When a La monovacancy in rhombohedral perovskite lanthanum aluminium oxide (net spin 5 μB at charge +2 and 4 μB at charge +1) is calculated with hybrid DFT (HSE06), the mass-weighted displacement ΔQ between charge states +2 and +1 is 3.33 amu^½ Å and the maximum displacement of any atom between the q = +2 and q = +1 geometries is 0.23 Å.
We ran ωB97X-D3(BJ) on the transition state of the gas-phase ligand exchange SiH3N(CH3)2 + SiF4 → SiH2FN(CH3)2 + SiHF3 (singlet path) and found that its distance between the Si and H atoms of the bond being made is 1.58 Å and its Si–H Mayer bond order (forming bond) is 0.56.
When the reaction Mo(CH2CHCH2)Cp(CO)2(g) + 7 H2(g) → Mo(s) + CH2CCH2(g) + 2 CO(g) + 5 CH4(g) is calculated with rev-vdW-DF2 (remark: this method missed its lab check, putting depositions too far uphill), the electronic reaction energy ΔE_r is -2.29 eV, the free energy of reaction, ΔG_r, at 200 °C and a partial pressure of 1 bar for each gas is -2.16 eV, the free energy of reaction, ΔG_r, at 300 °C and a partial pressure of 1 bar for each gas is -2.31 eV and the free energy of reaction, ΔG_r, at 400 °C and a partial pressure of 1 bar for each gas is -2.43 eV.
We ran DFT (r2SCAN) on Ir diffusion via vacancies in TaC (tantalum(IV) carbide) (Fm-3m, no. 225) (on Ta's site, paired with a vacancy of Ta) (remark: this method missed its lab check) and found that its Q at fixed vacancy concentration is 4.28 eV.
When a Ga atom (bonded to 4 O; 3.30 Å from the defect) at an O vacancy with one H 3.4 Å away (charge -1; as H on metal; the missing O was bonded to 1 Ga and 2 Zn; the metals nearest to the vacant site are Zn at 1.6 Å, Zn at 1.7 Å, Zn at 2.1 Å, Zn at 2.2 Å and Zn at 3.3 Å) in amorphous In-Ga-Zn-O (In:Ga:Zn = 1:1:4) is calculated with LAK on r²SCAN geometries (remark: such values missed their lab check; a learned potential made the glass; it may ionize in a larger cell; metals trap two of the electrons, and in HSE06 such forms are almost never as stable as charge +1; includes a lasting rearrangement of the glass), the ⁷¹Ga quadrupole coupling constant (C_Q) is -7.5 MHz.
We ran DD-PBE0 on HSE06 geometries on C on Si's site next to N on C's site in 4H-SiC (P63mc) (4H polytype, charge 0, spin 1/2, on the hexagonal site of C and the quasi-cubic site of Si, about Cs symmetry, nucleus: Si with 4 C at 1.88 to 1.94 Å, 3.05 Å from the atom with the most spin, mean of 2 alike) and found that its spin-up minus spin-down electron count in the atom's Voronoi cell is 0.016 electrons.
When vacant N site near the boundary between Si3N4 and GaN(1-100) (1.6 Å into the GaN from interface 2, at a site bonded to 4 Ga, Fermi level at the VBM of GaN, against N2 molecules) is calculated with HISS (remark: one site in one model; a charge may be bound only by the small cell; not checked against measurements), the defect formation energy E_f for q = -3 is 16.52 eV.
When the Zn-S pair (Zn_Ga–S_N) in hexagonal gallium mononitride (charge 0, Cs symmetry, local vibrational mode: the highest of 3, mainly a stretch of Ga-S, in a phonon gap) is calculated with DFT (r2SCAN) (remark: its lab check passed, but had no case like this), the harmonic isotope shift for ³²S → ³⁴S at the S atom of the defect is -9.3 1/cm.
We ran r²SCAN on HSE06 geometries on the H-Ti pair (H_i–Ti_Hf) in ordered Hf0.5Zr0.5O2 (Pc, no. 7) (polar orthorhombic phase, Hf and Zr in alternate (001) planes, charge -3, spin 1, about C1 symmetry, nucleus: Ti with 7 O at 2.18 to 2.42 Å, part of the defect and with the most spin) (remark: transition-metal guests' couplings missed their lab check; much of the isotropic part may be the PAW potential's error; the orbital term is left out, and may be large; in a test radical the isotropic part was over 25% off the all-electron value) and found that its ⁴⁷Ti isotropic hyperfine coupling constant is 19.3 MHz.
When the S-O pair (S_P–O_P) in ZB indium monophosphide (charge +1, spin 1/2, about Cs symmetry, nucleus: In with 1 O at 2.31 Å and 3 P at 2.56 to 2.58 Å, 3.73 Å from the atom with the most spin) is calculated with r²SCAN on HSE06 geometries (remark: this charge is never the stable one; the isotropic part lacks core polarization; in a test radical the isotropic part was over 25% off the all-electron value), the indium-115 isotropic HFC constant is 437 MHz and the ¹¹⁵In dipolar hyperfine coupling T (A∥ = A_iso + 2T) is 21.3 MHz.
When the F-Sn pair (F_i–Sn_Si) in quartz (silicon(IV) oxide) (P3221, no. 154) (in its lowest form at each charge) is calculated with hybrid DFT (HSE06) (remark: the supercell may bias an open shell's anisotropy; it may have changed its form; not checked against measurements), the ε(0/-1) − E_VBM for the lowest-energy orientation under [100] uniaxial stress at +1% strain is 1.633 eV.
When an O atom (bonded to 1 In and 3 Zn; 3.82 Å from the defect) at an O vacancy (charge +2; the missing O was bonded to 4 Zn; nearest metals Zn at 1.9 Å, Zn at 2.0 Å, Zn at 2.1 Å, Zn at 2.9 Å and Zn at 3.3 Å) in a-InZnO (In:Zn = 1:5) is calculated with LAK on r²SCAN geometries (remark: such values missed their lab check; a learned potential made the glass), the ¹⁷O quadrupolar coupling constant C_Q is 2.60 MHz.
When CHCHO(a) → CHCO(a) + H(a) on the Rh(100) facet is calculated with RPBE//rev-vdW-DF2, the forward barrier E_a,fwd, referenced to the adsorbed reactant is 0.58 eV.
We ran r²SCAN molecular dynamics on the recoil ejection of F from the surface of rearranged form of amorphous Al2O3 with OH, then modified (added HF: 0.9 per nm²) (kick along the outward normal to the F atom, which has 1 F-Al bond to the surface and lies 0.72 Å below the highest atom, 1.11 nm² cell at 0 K, one trajectory after a recoil of 8.697 eV) (remark: a learned potential made the glass) and found that its local magnetic moment in the atomic spheres of the F at 5.89 fs is 0.00 Bohr magnetons, its local magnetic moment in the atomic spheres of the F at 12.51 fs is 0.00 Bohr magnetons, its local magnetic moment in the atomic spheres of the F at 18.81 fs is 0.00 Bohr magnetons, its local magnetic moment in the atomic spheres of the F at 27.42 fs is 0.00 Bohr magnetons, its local magnetic moment in the atomic spheres of the F at 37.92 fs is 0.34 Bohr magnetons and its local magnetic moment in the atomic spheres of the F at 48.42 fs is 0.41 Bohr magnetons.
We ran r²SCAN+rVV10 on a surface O atom (bonded to Hf, and to Ta of the adsorbate; accepting an H bond from O; 0.3 Å below the adsorbate-free surface's top heavy atom) beside the adsorbed product of the step O-H* + Ta(NMe2)5 → O-Ta(NMe2)4* + HNMe2 on (-111)-oriented monoclinic HfO2 with a hydroxylated surface holding 2.3 terminal OH, 2.3 bridged OH and 2.3 H2O per square nanometre (coverage 0.76 per nm²) (remark: the product may have lower forms) and found that its d(O–Hf) is 2.11 Å, its r(O_surf–Ta_ads) is 1.90 Å and its H···acceptor distance of the hydrogen bond accepted from O is 1.56 Å.
When an O atom (bonded to 1 In and 2 Ga at 1.82 to 2.11 Å) (the lower in coupling of 2 such) in a-InGaO (In:Ga = 1:1) (defect-free, quenched sample 7) is calculated with HSE06 on r²SCAN geometries (remark: such values missed their lab check; a learned potential made the glass), the ¹⁷O quadrupolar coupling constant C_Q is 5.27 MHz.